Calculated properties

* amorphous oxide with a metal composition of In:Ga:Zn = 3:2:1, In atom (with a share of the trapped electrons; neighbours O at 2.11, 2.13 and 2.18 Å; nearest metal In at 2.88 Å; 3.01 Å from the defect) at interstitial H (charge -1; as a hydroxyl; nearest metals Ga at 2.6 Å, In at 2.7 Å, In at 2.8 Å, In at 3.0 Å and In at 3.4 Å): LAK ΔSCF on r2SCAN geometries (remark: not checked against measurements; a learned potential made the glass; it may ionize in a larger cell; metals trap two of the electrons, and in HSE06 such forms are almost never as stable as charge +1; without the cell's charged background, about 0.2 eV higher per unit of positive charge) core-level In 3d binding-energy shift (relative to its element's mean in the defect-free film) -0.93 eV
* hydroxylated α-Al2O3(0001) with 15.3 bridging OH/nm², reaction O-AlMe(OiPr)* + H2O2 → O-Al(OMe)(OiPr)* + H2O (oxidant's insertion; following O-H* + AlMe2(OiPr) → O-AlMe(OiPr)* + CH4; the grafted Al is bonded to one O and one OH of the surface), lateral cell area of 1.37 nm²: transition-state theory on RPBE//r2SCAN+rVV10 (remark: not checked against measurements) log10 of the rate constant of crossing the barrier in s⁻¹ (from the adsorbed state, 400 °C) 8.5
* m-zirconia, manganese replacing zirconium, charge +1, spin 2, about C1 symmetry, nucleus: O with 1 Mn at 1.87 Å and 2 Zr at 2.10 Å, 1.87 Å from the atom with the most spin: r2SCAN on HSE06 geometries (remark: in a test radical the isotropic part was over 25% off the all-electron value) isotropic ¹⁷O hyperfine coupling a -1.35 MHz, axial ¹⁷O hyperfine coupling b (A∥ = a + 2b) 3.28 MHz
* wurtzite AlN [P63mc], Li on Al's site next to S on N's site, charge +1, spin 1, about Cs symmetry, nucleus: N with 3 Al at 1.89 to 1.93 Å and 1 Li at 2.10 Å, with the most spin, mean of 2 alike: r2SCAN on HSE06 geometries quadrupole coupling eQVzz/h of ¹⁴N 5.08 MHz, net spin on the atom (in its Voronoi cell) 0.714 electrons
* reaction AlCpI2* → AlCpI* + I* on Al-terminated D023-ZrAl3(110): harmonic transition-state theory on RPBE//rev-vdW-DF2 log10 of the forward rate constant in s⁻¹ (200 °C) 11.9, log10 of the forward rate constant in s⁻¹ (300 °C) 12.0, log10 of the forward rate constant in s⁻¹ (400 °C) 12.0, log10 of the backward rate constant in s⁻¹ (300 °C, per site at unit coverages) 7.8, log10 of the reaction probability per collision from the gas (300 °C) 0.0
* a-GaZnO (Ga:Zn = 1:5), Zn atom (bonded to 4 O; to 3 O without the defect; 2.37 Å from the defect) at an O vacancy (charge +2; the missing O was bonded to 4 Zn; nearest metals Zn at 2.1 Å, Zn at 2.4 Å, Zn at 2.6 Å, Zn at 3.0 Å and Ga at 3.2 Å): HSE06 on r2SCAN geometries (remark: such values missed their lab check; a learned potential made the glass; includes a lasting rearrangement of the glass) quadrupole coupling C_Q of ⁶⁷Zn 23.2 MHz
* the reaction Ni(iPr-dad)2(g) + 2 SiH3CH3(g) → NiSi2(s) + 2 iPr-dad(g) + C2H2(g) + 5 H2(g), iPr-dad: 1,4-diisopropyl-1,4-diazabutadiene: r2SCAN+rVV10//rev-vdW-DF2 (remark: this method missed its lab check, putting depositions too far uphill) electronic reaction energy 3.88 eV, reaction free energy with each gas at 1 bar (200 °C) 0.10 eV, reaction free energy with each gas at 1 bar (300 °C) -0.57 eV, reaction free energy with each gas at 1 bar (400 °C) -1.24 eV
* ordered Hf0.5Zr0.5O2 [Pc], nitrogen replacing oxygen paired with fluorine replacing oxygen, polar orthorhombic phase, Hf and Zr in alternate (001) planes, charge -1, spin 1/2, on the O site with 1 Hf and 2 Zr at a mean 2.11 Å and the O site with 2 Hf and 2 Zr at a mean 2.19 Å, about C1 symmetry, nucleus: O with 2 Zr at 2.01 to 2.20 Å and 1 Hf at 2.08 Å, 2.2 Å from the atom with the most spin: HSE06 hybrid DFT isotropic ¹⁷O hyperfine coupling a -4.99 MHz, axial ¹⁷O hyperfine coupling b (A∥ = a + 2b) -3.78 MHz, quadrupole coupling eQVzz/h of ¹⁷O 1.86 MHz, field-gradient asymmetry η 0.44, net spin on the atom (in its Voronoi cell) 0.057 electrons, net s spin on the atom (in its PAW sphere) 0.001 electrons
* SrTiO3–SrZrO3 perovskite superlattice with (110) orientation, 2/2 superlattice, fully relaxed, space group Pc, pseudocubic axes with a ≤ b: PBEsol on r2SCAN+rVV10 geometries (remark: this method missed its lab check) optical permittivity along a 5.26, optical permittivity along b 5.26, optical permittivity along c 4.96
* h-BN [P63/mmc], C on B's site next to interstitial H, at the measured lattice, charge +1, spin 1/2, about C3v symmetry, nucleus: C with 1 H at 1.20 Å and 3 N at 1.43 Å, part of the defect, 1.2 Å from the atom with the most spin: HSE06 hybrid DFT (remark: this charge is never the stable one) principal ¹³C hyperfine value (smallest in size) -20.0 MHz, principal ¹³C hyperfine value (middle in size) -20.0 MHz, principal ¹³C hyperfine value (largest in size) 25.2 MHz, core-polarization part of the isotropic ¹³C hyperfine coupling -12.9 MHz
* HI* → H* + I* on F-precovered Rh(111) (11.9 F/nm²), lateral cell area: 1.01 nm²: harmonic transition-state theory on RPBE//rev-vdW-DF2 (remark: any barrier to entering the layer is left out; no saddle, as the path falls straight to the products) log10 of the reaction probability per collision from the gas (300 °C, if the layer doesn't block it) -9.2
* H-passivated Si(100) (2×1), one H per dimer atom, after 3.4 per nm² of H-to-F exchange, one impact of a neutral 25 eV Ar atom, normal incidence aimed 1.44 Å from F and 1.75 Å from Si, the first 1.5 Å above the top and the second at the top, slab at 0 K, host's highest atom as depth zero with negative values above it: r2SCAN molecular dynamics (remark: one trajectory, not a mean) gain in potential energy (at 284.9 fs) 9.65 eV, gain in potential energy (at 325.4 fs) 9.45 eV